Simulation summary

r2SCAN run on monoclinic hafnium oxide (P2_1/c), hafnium–oxygen divacancy (VHf–VO), on the O site with 3 Hf neighbours at a mean 2.08 Å, net spin 2 μB at charge +2 and 1 μB at charge +1 (remark: one charge would lose its carrier to a band; the host also self-traps holes; from an extrapolated curve; such barriers missed their lab check, and real ones can be far lower) finished: Eb,p (classical, CC diagram, q = +1 before capture) = 0.27 eV, Marcus-theory energy barrier to hole capture, initial charge +1 = 0.28 eV
DD-r2SCAN run on beta-gallium oxide, substitutional vanadium on the Ga site, on the Ga site with 6 O neighbours at a mean 2.00 Å, net spin 0 μB at charge +2 and 1 μB at charge +1, in a metastable form at charge +2 (remark: the host also self-traps holes; such barriers missed their lab check, and real ones can be far lower) finished: Eb,p (classical, CC diagram, q = +1 before capture) = 0.01 eV, Marcus-theory energy barrier to hole capture, initial charge +1 = 0.00 eV